First-principles data

[PBE] Os2ZrMgC4 [P4mm], +2% biaxial strain in (110), no Poisson relaxation: near-Fermi-level density of states (DOS, window half-width ≈ 0.2 eV) = 0.543 states/eV per atom, average in-plane normal stress (+ tensile, − compressive) = 7.960 GPa